DFT results

hybrid DFT (HSE06) predicts that F on O's site in amorphous InGaZnO4 (cooled at 3 K/ps) (at an O site originally bonded to Zn at 2.02 Å, In at 2.07 Å, Zn at 2.10 Å, In at 2.12 Å) (remark: a learned potential made the glass; not checked against measurements; one site in one model) has an incorporation energy of ½F2 into the O vacancy (initial charge 0, final charge +1, Fermi energy at the CBM, negative if exothermic) of -4.01 eV and an incorporation energy of ½F2 into the O vacancy (initial charge +2, final charge +1, Fermi energy at the CBM, negative if exothermic) of -4.44 eV.